Simulation summary

rVV10 gives a two-dimensional (2D) nanosheet of hexagonal ordered In₀.₅Ga₀.₅S in P6₃mc, No. 186 (1 layer) (remark: doubtful) an ionization energy of 6.62 eV. PBE+D3(BJ) predicts that the (100) surface of SnSiO4 in P21 (4.6 Å film) has an ionization energy of 7.98 eV. LDA gives rhombohedral B1 Ga1 P2(112̄0) surface in R3m, No. 160 (5.2 Å film) an ionization energy of 4.68 eV. LDA gives orthorhombic Al1 As2 Ga2 Sb1(100) surface in Pmn2₁, No. 31 (4.1 Å film) an ionization energy of 5.29 eV. PBEsol+U predicts that chalcopyrite copper indium sulfide(110) surface (9.9 Å film) has an ionization energy of 5.51 eV. As measured, CuInS2 (I-42d) has an ionisation energy of 5.05 eV. revPBE predicts that hexagonal C2 Si1 Zr1(112̄0) surface in P6₃mc, No. 186 (8.2 Å film) has an ionization energy of 3.29 eV. r2SCAN+rVV10 predicts that a sheet of BiSbSe3 in Cm (1 layer) (remark: doubtful) has an ionization energy of 6.08 eV. PBE gives orthorhombic Ga3 P2 Sb1(010) surface in Imm2, No. 44 (18.2 Å film) an ionization energy of 4.54 eV.